The etch step F2(g) → F (on a further Si and a further Si) + F (on a further Si), with the surface's Si-Si parted (the first reaction of F2 near the Si-O back bond of (*O)2(*SiF)SiF; O inserted in two of its back bonds) on silicon (100) surface in the 2×1 reconstruction with one fluorine atom at each end of every dimer (periodic slab with a lateral area of 1.18 nm²) was studied in HSE06-D3(BJ)//r²SCAN+rVV10 (remark: its k-points omit Γ, so the gap may be too wide; the saddle may be that of another motion), where its calculated gap of the thin slab with its surface states (at the transition state) equals 2.03 eV. Within HSE06-D3(BJ)//r²SCAN+rVV10, the etch step (*O)2SiF2 + PF3(g) → (*O)SiF3 + *OPF2 (PF3 breaking the Si-O back bond) on α-quartz SiO₂(0001) with a silanol number of 9.7 OH/nm² (all geminal) (periodic slab with a lateral area of 1.44 nm²) is found to have a calculated gap of the thin slab with its surface states (before the step) of 7.41 eV, a highest occupied level of the slab (before the step, relative to vacuum) of -9.11 eV, a lowest unoccupied level of the slab (before the step, relative to vacuum) of -1.70 eV, a calculated gap of the thin slab with its surface states (at the transition state) of 4.66 eV and a calculated gap of the thin slab with its surface states (with the products adsorbed) of 6.84 eV.